Computed values

Compound; Space group; Case; Method; Remark; Result
interstitial-type H defect near the boundary of non-crystalline ZrO2 on non-crystalline Al2O3; -; 2.7 Å into the amorphous Al2O3 from interface 1, bonded to 1 O at charge +1, bonded to 1 Al at charge -1, Fermi level at the VBM of amorphous ZrO2, against H2 molecules; HISS; "one site in one model; not checked against measurements"; "ΔEf, charge state +1 -4.01 eV; ΔEf, charge state 0 2.54 eV; ΔEf, charge state -1 5.47 eV"
NiSi; Pnma; dissolved Ge, rich limits set by the pure elements or spontaneous vacancies, ignoring other compounds; RPBE on r2SCAN geometries; not checked against measurements; "Ni-rich equilibrium activation enthalpy of interstitial diffusion, with its most stable site as the zero of energy 5.16 eV; Si-rich equilibrium activation enthalpy of interstitial diffusion, with its most stable site as the zero of energy 4.24 eV"
initially bare Ge(100), with buckled dimers (p(2×2)), after adsorbing 4.7 H per nm²; -; removal of one surface atom as GeH(g), 1.28 nm² cell; RPBE//r2SCAN+rVV10; "not checked against measurements; an upper bound"; E_rem, lowest value among the sites found, any ligands sourced from the surface 4.51 eV
dual cation-doped m-ZrO2 (P21/c) with La on 3.12% and Ga on 3.12% of cation sites and charge-compensating vacancies on 1.56% of O sites; -; stress-free, one quasi-random Zr30LaGaO63 cell; PBEsol; -; "mean static k value at fixed strain 21.2; smallest principal static relative permittivity, strain-clamped 17.9; intermediate principal static dielectric constant (strain-clamped) 22.2; ε_max^S (static, largest principal value) 23.6"